transition-state theory on HSE06-D3(BJ)//r2SCAN+rVV10 gives the reaction [C5H7O2]* + Ru(EtCp)(NC4H4) → EtCp* + [C5H7O2]Ru(NC4H4) (Ru(EtCp)(NC4H4) = (ethylcyclopentadienyl)(pyrrolyl)ruthenium) at a full inhibitor layer of acetylacetone (enol) (bound by Hacac + NH2* → C5H7O2* + NH3; 3.4 per nm²) on amorphous Si3N4 with 4.3 NH2 and 4.3 NH per nm² (1.16 nm² cell, gas at 10 Pa) (remark: not checked against measurements; from a constrained structure, not a true saddle; its edge-sharing tetrahedra may be unusually reactive; one patch of a glass that a learned potential made; the slab has a lower form; with estimated vibrations) a common logarithm of the forward reaction rate coefficient (per second, from the adsorbed state) at 250 °C of -63.7. transition-state theory on ωB97M-V//r2SCAN+rVV10 gives the reaction O-[C4H12NSi]* + Hf(OiPr)4 → O-Hf(OiPr)3* + [C4H12NSi]OiPr (Hf(OiPr)4 = tetraisopropoxohafnium) at a full inhibitor layer of bis(dimethylamino)dimethylsilane (bound by SiMe2(NMe2)2 + H* → SiC4H12N* + C2H7N; 2.1 per nm²) on amorphous SiO2 with 4.1 OH per nm² (1.45 nm² cell, gas at 10 Pa) (remark: not checked against measurements; an unconfirmed saddle; one patch of a glass that a learned potential made; the slab has a lower form; with estimated vibrations) a common logarithm of the forward reaction rate coefficient (per second, from the adsorbed state) at 250 °C of -1.3. transition-state theory on rev-vdW-DF2//r2SCAN+rVV10 predicts that the reaction [C5H6O2]H* + Ru(EtCp)2 → [C5H6O2]Ru(EtCp)* + EtCpH (Ru(EtCp)2 = bis(ethylcyclopentadienyl)ruthenium) at a full inhibitor layer of acetylacetone (enol) (bound by Hacac → C5H7O2* + ½ H2; 2.5 per nm²) on bare Ru(0001) (1.57 nm² cell, gas at 10 Pa) (remark: not checked against measurements; with estimated vibrations) has a common logarithm of the forward reaction rate coefficient (per second, from the adsorbed state) at 250 °C of -10.7. transition-state theory on rev-vdW-DF2//r2SCAN+rVV10 gives the reaction [C6H5N]H* + AlMe2(OiPr) → [C6H5N]AlMe(OiPr)* + CH4 (AlMe2(OiPr) = isopropoxodimethylaluminium) at a full inhibitor layer of aniline (bound by aniline + OH* → C6H6N* + H2O; 4.5 per nm²), less one molecule per cell, on non-crystalline Al2O3 with 7.2 surface OH groups per square nanometer (in-plane cell area 1.11 nm², pressure of the gas 10 Pa) (remark: not checked against measurements; one patch of a glass that a learned potential made; the slab has a lower form; with estimated vibrations) a common logarithm of the forward reaction rate coefficient (per second, from the adsorbed state) at 250 °C of 4.1.